DFT results

[LAK on r2SCAN geometries] amorphous multicomponent oxide with In, Ga and Zn cations in a mole ratio of 5:1:6, In atom (bonded to 6 O at 2.09 to 2.44 Å), defect-free, melt-quenched sample 3 (remark: such values missed their lab check, which had only other elements; a learned potential made the glass; the sign means little, as η is near 1): ¹¹⁵In quadrupolar coupling constant C_Q = 265 MHz
[vdW-DF2] tricarbonyl(2,3-dimethylbutadiene)ruthenium adsorbed on Ru(0001), with a quarter layer of O in hcp hollows (2×2), coverage 0.99 per nm², intact (remark: not checked against measurements; at best metastable, as a reacted form is lower in r2SCAN+rVV10): binding energy to the surface (negative if bound) = -0.77 eV
[rev-vdW-DF2 on r2SCAN+rVV10 geometries] amorphous SiC:H with a hydrogen content of 42 at.% (simulation cell Si40C44H60), reaction Si-C + H2 → Si-H + H-C of one molecule with one Si-C bond, local environment of one bond selected as typical: 1.88 Å long, 1 H and 3 C on the attacked Si, 2 H and 2 Si on the outgoing C, whose other bonds lie at 108°, 111° and 112° to it (remark: not checked against measurements; the glass is a bond-switching model): E(pre-reaction complex) − E(empty glass) − E(free molecule) = 0.24 eV
[r2SCAN+rVV10] Si(100)-(2×1), with one H on each dimer atom, reaction Si-H* + Ru(C6H6)(chd) → Si-Ru(chd)(C6H6·H)* (Ru(C6H6)(chd) = (benzene)(1,3-cyclohexadiene)ruthenium), 1.18 nm² cell (remark: not checked against measurements): reaction energy from the separated reactants to the adsorbed products = -0.61 eV
[LAK ΔSCF on r2SCAN geometries] amorphous InGaZnO4 quenched at 270 K/ps, Ga atom (neighbours O at 1.80, 1.81 and 1.84 Å; H at 1.70 Å; nearest metal Zn at 3.02 Å; 1.7 Å from the defect) at an O vacancy holding one H (charge -1; as H on metal; the missing O was bonded to 1 In, 1 Ga and 2 Zn; nearest metals Ga at 1.9 Å, Zn at 2.1 Å, In at 2.3 Å, Ga at 2.4 Å and Zn at 2.5 Å) (remark: not checked against measurements; a learned potential made the glass; metals trap two of the electrons, and in HSE06 such forms are almost never as stable as charge +1; without the cell's charged background, about 0.2 eV higher per unit of positive charge): Ga 2p core-level binding energy shift relative to the Ga average in the defect-free film = -0.18 eV
[transition-state theory on rev-vdW-DF2//r2SCAN+rVV10] amorphous HfO2 with 6.7 OH per 100 Å² of surface, reaction O-H* + Hf(NEtMe)4 → O-Hf(NEtMe)3* + HNEtMe (Hf(NEtMe)4 = tetrakis(ethylmethylamido)hafnium) at a full inhibitor layer of acetylacetone (enol) (bound by Hacac + OH* → C5H7O2* + H2O; 3.3 per nm²), 1.19 nm² periodic slab, gas held at 10 Pa (remark: not checked against measurements; a surface atom is drawn up, over an unknown barrier; an unconfirmed saddle; crowded by its periodic images; one patch of a glass that a learned potential made; with estimated vibrations): common logarithm of the net per-site reaction rate in s⁻¹ at 150 °C, competition from other reactions ignored = -23.9, common logarithm of the net per-site reaction rate in s⁻¹ at 250 °C, competition from other reactions ignored = -20.7, common logarithm of the net per-site reaction rate in s⁻¹ at 350 °C, competition from other reactions ignored = -18.6
[HSE06 hybrid DFT] wurtzite AlN with Y on 8.33% of the cation sites, with the dopants confined to every second basal plane, stress-free, Al44Y4N48 cell: ε_⊥(0) relative to c at fixed strain = 8.43, c-axis static dielectric constant, strain-clamped = 9.91
[LC-ωPBE-D3(BJ)/SMD//B3LYP-D4 with no outer waters] aqueous conversion of [Cd(C3H4N2)(OH)(H2O)4]⁺ (octahedral, singlet, ligand bound by 1 ring N, protonated at ring N) to [Cd(C3H4N2)(OH)(H2O)2]⁺ (tetrahedral, singlet, ligand bound by 1 ring N, protonated at ring N), balanced by liquid water; ligand, in any protonation state: imidazole (remark: not checked against measurements): standard Gibbs energy change at 25 °C = -8.1 kJ mol⁻¹